Simulation summary

molybdenum disilicide in No. 139, cleavage fracture on a (001) plane decorated with N_Si substitutional defects, C11b structure, 2.44 N per nm² or 1 per 4 primitive cells of the plane, charge-neutral cell, cleaved between atomic planes 1.33 Å apart, Si-terminated on both sides; r²SCAN (remark: not checked against measurements); change in relaxed work of separation per N atom (bulk-to-surface segregation energy, negative if embrittling) -2.60 eV; relative change in relaxed W$_{sep}$ vs. the pure crystal -20.6 %; relaxed work of separation W$_{sep}$ (both surfaces combined) 3.91 J/m2